First-principles data

amorphous InGaZnO$_4$ surface with 6.9 OH groups per nm², band of the antisymmetric C-H stretch of CH3 bonded to C (6 modes per cell) at the reacting site before the step O-SiH2(NHtBu)* + H2O → O-SiH2(OH)* + tBuNH2 (earlier: SiH2(NHtBu)2 binds at O-H and loses NHtBu as tBuNH2), cell area 1.2 nm² / PBEsol (remark: one small patch, and a learned potential made the glass) / ⟨d⟩ of the stretching bonds 1.104 Å
bare iridium (111) substrate, band of the C-H stretch of CH3 bonded to N (mixed with the antisymmetric C-H stretch of CH3 bonded to N; the higher in wavenumber of 2 such; 3 modes per cell) at the reacting site after the step Ti(NMe2)4 → Ti(NMe2)3* + NMe2*, cell area 1.0 nm² / r²SCAN+rVV10 (remark: the product may have lower forms) / ⟨d⟩ of the stretching bonds 1.099 Å / Cartesian interatomic force constant along the bond 28.0 eV/Å² / relative weight of the specified vibration in the band 72 %
hydroxylated α-cristobalite SiO$_2$(101) (single silanols, 4.9 OH/nm²), band of the Hf-O stretch of OH bonded to Hf (the highest in wavenumber of 3 such; one mode per cell) at the reacting site before the step Hf-O-H* + AlMe3 → Hf-O-AlMe2* + CH4 (earlier: HfCl4 binds at O-H and loses Cl as HCl, then H2O replaces the grafted group's Cl with OH, releasing HCl (three times)), cell area 1.6 nm² / PBEsol / ⟨d⟩ of the stretching bonds 1.915 Å
(2×1) reconstruction of clean Si(001), band of the As-H stretch of AsH2 bonded to Si (the lower in wavenumber of 2 such; one mode per cell) at the reacting site after the step AsH3(g) → AsH2* + H* (at the two atoms of one dimer (bare Si and bare Sn)), cell area 2.4 nm² / PBEsol (remark: the product may have lower forms) / ⟨d⟩ of the stretching bonds 1.549 Å
hydroxyl-covered (0001) face of alpha-Al$_2$O$_3$ with 15.3 bridged OH groups/nm², band of the C-O stretch of CO bonded to Ru (the higher in wavenumber of 2 such; one mode per cell) at the reacting site after the step Ru(chd)(CO)3 → Ru(chd)(CO)2* + CO (chd = 1,3-cyclohexadiene), cell area 1.4 nm² / rev-vdW-DF2 (remark: the product may have lower forms) / ⟨d⟩ of the stretching bonds 1.167 Å
hydroxylated monoclinic ZrO$_2$(-111) (bridging OH density 4.5 nm⁻²), band of the Hf-Cl stretch of Cl bonded to Hf (one mode per cell) at the reacting site before the step O-HfCl3* + H2O → O-HfCl2(OH)* + HCl (earlier: HfCl4 binds at O-H and loses Cl as HCl), cell area 1.3 nm² / rev-vdW-DF2 / ⟨d⟩ of the stretching bonds 2.390 Å
β-Si$_3$N$_4$(0001) with surface densities of 6.0 nm⁻² for NH$_2$ and 6.0 nm⁻² for NH, band of the symmetric Si-N stretch of N bonded to Hf and two Si (one mode per cell) at the reacting site after the step N-HfCl(NH2)2* + NH3 → N-Hf(NH2)3* + HCl (earlier: HfCl4 binds at N-H and loses Cl as HCl, then NH3 replaces the grafted group's Cl with NH2, releasing HCl (twice)), cell area 1.5 nm² / r²SCAN+rVV10 (remark: the product may have lower forms) / ⟨d⟩ of the stretching bonds 1.694 Å / Cartesian interatomic force constant along the bond 20.9 eV/Å²
hydroxylated MgO(111) at a bridging-OH coverage of 13.1 per nm², band of the Hf-O stretch of O bonded to Hf and three Mg (mixed with the Mg-O stretch of O bonded to Hf and three Mg; one mode per cell) at the reacting site after the step O-H* + Hf(NMe2)4 → O-Hf(NMe2)3* + HNMe2, cell area 0.9 nm² / rev-vdW-DF2 (remark: the product may have lower forms) / ⟨d⟩ of the stretching bonds 2.002 Å
amorphous HfO2 with 6.7 OH per nm², band of the Hf-O stretch of OH bonded to two Hf (the higher in wavenumber of 2 such; 2 modes per cell) at the reacting site after the step O-HfCl3* + H2O → O-HfCl2(OH)* + HCl (earlier: HfCl4 binds at O-H and loses Cl as HCl), 1.2 nm² cell / r²SCAN+rVV10 (remark: one small patch, and a learned potential made the glass; the product may have lower forms) / ⟨d⟩ of the stretching bonds 2.099 Å / Cartesian interatomic force constant along the bond 9.4 eV/Å²
bare rhodium (111) substrate, band of the antisymmetric C-H stretch of CH3 bonded to Al (2 modes per cell) at the reacting site before the step Cl* + AlMe2* → AlMe2Cl (earlier: AlMe2Cl monomer dissociates at its bond to Cl), cell area 1.0 nm² / rev-vdW-DF2 / ⟨d⟩ of the stretching bonds 1.102 Å
bare molybdenum (110) substrate, band of the Co-C stretch of CH bonded to two C and Co (one mode per cell) at the reacting site after the step CoCp(CO)2 → Co(C5H5)(CO)* + CO*, cell area 1.1 nm² / rev-vdW-DF2 (remark: the product may have lower forms) / ⟨d⟩ of the stretching bonds 2.095 Å
OH-terminated 4H-SiC(0001) (one OH per surface Si atom), band of the O-H stretch of hydrogen-bonded OH bonded to Si (9 modes per cell) at the reacting site before the step O-H* + MoO2Cl2 → O-MoO2Cl* + HCl, cell area 1.0 nm² / PBEsol (remark: an idealized termination) / ⟨d⟩ of the stretching bonds 0.986 Å
otherwise H-covered Ge(110), band of the Ge-H stretch of GeH bonded to three Ge (one mode per cell) beside the reacting site before the step PH3(g) → PH2* + H* (at two bonded surface atoms (bare Ge and bare Ge)), 1.4 nm² cell / rev-vdW-DF2 / ⟨d⟩ of the stretching bonds 1.566 Å
bare ruthenium (0001) substrate, band of the C-C stretch of CH3 bonded to C (mixed with the symmetric N-C stretch of CH bonded to two C and N; Ru-N stretch of N bonded to two C and Ru; the 4th highest in wavenumber of 4 such; one mode per cell) at the reacting site after the step SiH3(NiPr2) → SiH3* + NiPr2*, cell area 1.0 nm² / r²SCAN+rVV10 (remark: the product may have lower forms) / ⟨d⟩ of the stretching bonds 1.530 Å / Cartesian interatomic force constant along the bond 16.1 eV/Å² / relative weight of the specified vibration in the band 43 %
adsorbate-free anatase TiO$_2$(101), band of the Mo-O stretch of O bonded to Mo and two Ti (mixed with the symmetric Mo-O stretch of O bonded to Mo and Ti; one mode per cell) at the reacting site after the step MoO2Cl* → MoO2* + Cl* (earlier: MoO2Cl2 dissociates at its bond to Cl), cell area 1.2 nm² / PBEsol (remark: the product may have lower forms) / ⟨d⟩ of the stretching bonds 1.862 Å